Task: estimate the PBE0-D3(BJ) on r2SCAN+rVV10 geometries result for the reaction Al-O + CH3OH → Al-OCH3 + H-O of one molecule with one Al-O bond in Al2O3 in non-crystalline form (one representative bond of length 1.81 Å between the attacked Al (bound to 4 O) and the departing O (bound to 4 Al, at 105°, 106° and 109° to the bond)) (remark: barely checked against measurements; a learned potential made the glass; other bonds change too; probably about 0.2 eV too low, to judge by coupled cluster on molecules; the search is unsure in glasses with a metal; includes the molecule's move from another atom, where it may react more easily; a higher saddle may lie on the way).
Answer: ΔE‡ relative to the molecule's lowest minimum beside the bond 1.52 eV

Q: What does rev-vdW-DF2//r2SCAN+rVV10 give for the reaction O-H* + HfCpCl3 → O-HfCl3* + CpH (HfCpCl3 = trichloro(cyclopentadienyl)hafnium) on β-Si3N4(0001) with 6.0 OH and 6.0 NH per nm² (1.50 nm² cell) (remark: r2SCAN+rVV10 missed its lab check on barriers; includes a surface proton's move; the slab has a lower form)?
A: The activation energy E_a referenced to the adsorbed state is 1.62 eV.

Q: What does rev-vdW-DF2//r2SCAN+rVV10 give for the etch step (*Ge)2(*SiCl)SiCl + HCl(g) → (*Ge)(*SiCl)SiCl2 + *GeH (HCl breaking the Si-Ge back bond; Ge in place of two of the site's Si neighbours) on Si(100)-(2×1), with one Cl on each dimer atom (1.18 nm² cell) (remark: r2SCAN+rVV10 missed its lab check on barriers)?
A: The forward barrier from the adsorbed state is 1.53 eV, the saddle-point energy relative to the separated-reactant asymptote is 1.38 eV, the backward barrier is 1.14 eV and the effective activation energy E_a,eff (greatest rise from any state to any later state) is 1.53 eV.

Task: estimate the ωB97M-V//r2SCAN+rVV10 result for the etch step CH2F2(g) → CH2F (on 1 O and 1 Ti) + F (on 1 Ti) (CH2F2 breaking its C-F bond) on clean (110) facet of rutile-structured TiO2 (A = 1.15 nm² per surface cell) (remark: not checked against measurements; sensitive to the slab's thickness).
Answer: activation energy E_a, referenced to the adsorbed state 1.68 eV, saddle-point energy relative to the separated reactants 0.87 eV, barrier height for the reverse reaction 2.90 eV and max_(i<j) (E_j − E_i) along the reaction path 1.68 eV

Q: What does RPBE//r2SCAN+rVV10 give for the etch step (*O)2SiF2 + PF5(g) → (*O)SiF3 + *OPF4 (PF5 breaking the Si-O back bond) on OH-terminated α-quartz SiO2(0001) (geminal silanols, 9.7 OH/nm²) (1.44 nm² slab model) (remark: r2SCAN+rVV10 missed its lab check on barriers)?
A: The forward barrier from the adsorbed state is 4.31 eV, the saddle-point energy relative to the separated-reactant asymptote is 4.40 eV, the backward barrier is 0.67 eV and the effective activation energy E_a,eff (greatest rise from any state to any later state) is 4.40 eV.

Q: What does r2SCAN+rVV10 give for the reaction Si3H8(g) → SiH(SiH3)2* + H* (dissociative adsorption) at neighbouring atoms of two dimers in one row (bare Ge and bare Ge) on clean Si(001)-2x1 (lateral cell area of 2.36 nm²) (remark: this method missed its lab check on barriers; a state with two lone dangling bonds may have a lower, spin-polarized form)?
A: The E_a (relative to the adsorbed state) is 0.54 eV, the ΔE_TS with reactants at infinite separation as reference is -0.17 eV, the reverse activation barrier E_a(rev) is 1.79 eV and the ΔE‡_overall, largest rise from any state to a subsequent one is 0.54 eV.

Task: estimate the rev-vdW-DF2//r2SCAN+rVV10 result for the ligand transfer O* + NbF5 → O-NbF4* + F*, which hands F to a top Zn atom (originally bonded to 3 O) on bare wurtzite ZnO(10-10) (1.34 nm² cell) (remark: not checked against measurements; a higher saddle may lie on the way).
Answer: activation energy E_a, referenced to the adsorbed state 0.54 eV, saddle-point energy relative to the separated reactants -1.81 eV and barrier height for the reverse reaction 0.25 eV

Q: What does PBE0-D3(BJ) on r2SCAN+rVV10 geometries give for the reaction Si-O + H2O → Si-OH + H-O of one molecule with one Si-O bond in organosilicate glass (SiCOH) with 25% of its bridges as Si-CH2-Si (Si32C16O48H32 model) (for the bond with the lowest-energy transition state found) (remark: barely checked against measurements; the glass is a bond-switching model; probably about 0.2 eV too low, to judge by coupled cluster on molecules)?
A: The ΔE‡ relative to the molecule's lowest minimum beside the bond is 1.32 eV.